Simulation summary

| Crystal | Space group | System | Theory | Remark | Result |
|---|---|---|---|---|---|
| MnCa₂Br₆ | No. 148 | - | SCAN | doubtful: it includes the strain energy of another functional's geometry | E_form -2.04 eV/atom |
| Rh₅VNb₄ | No. 123 | biaxially strained by -0.75% in the (001) plane | GGA-PBEsol | - | volume per atom 14.8 Å3/atom |
| ZnCd₅S₂Te₄ | No. 8 | - | GGA-PBEsol | - | calculated Eg^dir 0.468 eV |
| Sn₂Cr | No. 180 | biaxially strained by -1.5% in the (0001) plane | GGA-PBEsol | - | strain perpendicular to the (0001) plane 0.725 % |
| AlGa₂Ni₄Y | No. 166 | - | HSE06 hybrid DFT | - | E_form -0.56 eV/atom |
| NiCo₃Ru | No. 160 | - | GGA-PBEsol | - | calculated E_gap 0.00 eV |
| VPbO₃ | No. 11 | - | BEEF-vdW | - | maximum spin magnetic moment on a single atom 1.000 Bohr magnetons |
| Al₄PtRh₃ | No. 47 | - | HSE06 hybrid DFT | - | Debye temperature ΘD from the average sound velocity 468.7 K |